interstitial oxygen in amorphous gallium zinc oxide (Ga:Zn = 1:2), at a site where it rests at charge 0 as a peroxide ion, with O bonded to Zn at 1.97 Å, Zn at 2.04 Å, Zn at 2.20 Å, and O bonded to Zn at 2.01 Å, Ga at 2.20 Å, Zn at 2.50 Å by HSE06 (relaxed in HSE06) (remark: a learned potential made the glass; not checked against measurements, and a related check on crystals missed; one site in one model) => effective correlation energy U -0.94 eV
interstitial O near the interface of Al2SiO5 on GaN(0001), 1.3 Å into the GaN from interface 2, the N face, (000-1), of GaN against Al2SiO5, bonded to 4 Ga at charge +2, bonded to 3 Ga at charge -2 by HISS (remark: one site in one model; includes a wider rearrangement of the stack; the defect moves or rebonds away from this site; its depth differs with its charge; the same calculation in HSE06 missed its lab check) => effective correlation energy U (charge +1) -0.47 eV
near-interfacial silicon vacancy in a SiO₂/Si₀.₇₅Ge₀.₂₅ heterostructure ((110) orientation, Si₀.₇₅Ge₀.₂₅ strained in plane to match silicon), 0.8 Å deep in Si₀.₇₅Ge₀.₂₅ from interface 1, site coordinated by 1 O and 3 Si by hybrid DFT (HSE06) (remark: one site in one model; includes a wider rearrangement of the stack; a charge may be bound only by the small cell; this method missed its lab check) => effective correlation energy U (charge 0) 0.64 eV, effective correlation energy U (charge -1) 0.63 eV
O interstitial near the Si(111) interface with SiO₂, Δz = 0.6 Å into Si from interface 1, 2 Si bonded in the 0 state, 2 Si in the -2 state by hybrid DFT (HSE06) (remark: one site in one model; its rebonding leaves an atom further out short of a bond; its depth differs with its charge; this method missed its lab check) => effective correlation energy U (charge -1) -2.37 eV
interstitial O near the interface of SiO2 on the polar faces of 4H-SiC (model 3), 0.7 Å into the amorphous SiO2 from interface 1, the Si face, (0001), of 4H-SiC against SiO2, bonded to 1 C + 1 Si at charge +2, bonded to 2 Si at charge -2 by HISS (remark: one site in one model; a charge may be bound only by the small cell; the same calculation in HSE06 missed its lab check) => effective correlation energy U (charge 0) 3.56 eV, effective correlation energy U (charge -1) -0.13 eV
oxygen interstitial close to the amorphous HfO₂/amorphous In₃GaZn₂O₈ interface, interface 2, 4.3 Å into a-In₃GaZn₂O₈, bonds to 1 In + 2 O (q = +2) and to 3 In + 1 Zn (q = -2) by hybrid DFT (HSE06) (remark: one site in one model; includes a wider rearrangement of the stack; not converged with the cell's size; its depth differs with its charge; this method missed its lab check) => effective correlation energy U (charge 0) 1.50 eV
interface-adjacent O vacancy for o-HfO₂(100) on a-Al₂O₃, interface 1, depth 1.3 Å into a-Al₂O₃, 3 aluminum neighbors by HISS (remark: one site in one model; includes a wider rearrangement of the stack; not converged with the cell's size; a lower structure may be missing; the same calculation in HSE06 missed its lab check) => effective correlation energy U (charge +1) -1.23 eV
In vacancy in the interfacial region of pseudomorphic In₀.₅Ga₀.₅As on InP(001), 2.2 Å deep in In₀.₅Ga₀.₅As, measured from interface 1, 4-fold coordinated by As by DFT (r2SCAN) (remark: one site in one model; the defect moves or rebonds away from this site; the same calculation in HSE06 missed its lab check) => effective correlation energy U (charge +2) -0.45 eV
Si on Hf's site near the interface of monoclinic HfO2(001) on amorphous SiO2, interface 2, 0.4 Å deep in monoclinic HfO₂, 7 bonds to O by HISS (remark: one site in one model; includes a wider rearrangement of the stack; not converged with the cell's size; the same calculation in HSE06 missed its lab check) => effective correlation energy U (charge -1) -0.25 eV
oxygen interstitial close to the amorphous ZrO₂/amorphous Al₂O₃ interface, d = 0.9 Å from interface 1 into a-Al₂O₃, first shell: 2 Al / 1 Zr (charge +2), 3 Al (charge -2) by TASK (remark: one site in one model; the defect moves or rebonds away from this site; not converged with the cell's size; the same calculation in HSE06 missed its lab check) => effective correlation energy U (charge +1) -0.40 eV
C_i near the Al₂O₃/4H-SiC(0001) interface, 1.0 Å into the amorphous Al2O3 from interface 1, the Si face, (0001), of 4H-SiC against Al2O3, bonded to 1 O + 1 Si at charge +2, bonded to 1 Al + 1 H + 1 O + 1 Si at charge -2 by hybrid DFT (HSE06) (remark: one site in one model; includes a wider rearrangement of the stack; the defect moves or rebonds away from this site; this method missed its lab check) => effective correlation energy U (charge 0) 0.52 eV
oxygen vacancy near the GeO₂/Ge(110) interface, interface 1, depth 5.2 Å into a-GeO₂, 2 germanium neighbors by hybrid DFT (HSE06) (remark: one site in one model; this method missed its lab check) => effective correlation energy U (charge +1) -1.35 eV
P on Si's site near the interface of Si4O5N2 on Si(001), 1.6 Å into the amorphous Si4O5N2 from interface 2, at a site bonded to 1 N + 3 O by hybrid DFT (HSE06) (remark: one site in one model; includes a wider rearrangement of the stack; this method missed its lab check) => effective correlation energy U (charge 0) -0.10 eV
oxygen interstitial close to the amorphous SiO₂/amorphous InGaZnO₄ interface, distance to interface 1 = 1.8 Å, in a-SiO₂, CN(Si) = 2 at q = +2, CN(Si) = 2 at q = -2 by HISS (remark: one site in one model; the same calculation in HSE06 missed its lab check) => effective correlation energy U (charge -1) -0.06 eV
oxygen interstitial close to the amorphous HfO₂/amorphous InGa₃Zn₂O₈ interface, 6.3 Å into the amorphous InGa3Zn2O8 from interface 1, bonded to 1 Ga + 1 O at charge +1, bonded to 1 Ga + 1 In + 2 Zn at charge -2 by hybrid DFT (HSE06) (remark: one site in one model; includes a wider rearrangement of the stack; the defect moves or rebonds away from this site; not converged with the cell's size; its depth differs with its charge; this method missed its lab check) => effective correlation energy U (charge 0) 1.62 eV, effective correlation energy U (charge -1) -1.49 eV
interstitial O near the interface of amorphous Al2O3 on amorphous SiO2, 5.5 Å into the amorphous SiO2 from interface 1, bonded to 2 Si at charge +1, bonded to 2 Si at charge -2 by DFT (r2SCAN) (remark: one site in one model; includes a wider rearrangement of the stack; the defect moves or rebonds away from this site; not converged with the cell's size; its depth differs with its charge; the same calculation in HSE06 missed its lab check) => effective correlation energy U (charge 0) 1.49 eV, effective correlation energy U (charge -1) -0.73 eV